Calculated properties

Within rev-vdW-DF2, MoF5 adsorbed on C2H5-precovered Mo(110) with 3.6 C2H5 per nm² (A = 1.12 nm²) (remark: it may split as it lands) is found to have a shortest bond from adsorbate Mo to surface Mo of 2.61 Å, a shortest bond from adsorbate F to surface Mo of 2.16 Å and a longest Mo-F bond length within the adsorbate of 2.07 Å.
Mo(PF3)5 adsorbed on Mo/N-terminated β-Mo2N(001) was studied in rev-vdW-DF2 (remark: some starts fell apart, so it may be short-lived), where its shortest bond from adsorbate Mo to surface Mo equals 3.39 Å, its shortest bond from adsorbate F to surface Mo equals 2.27 Å, its longest Mo-P bond length within the adsorbate equals 2.34 Å and its longest F-P bond length within the adsorbate equals 1.68 Å.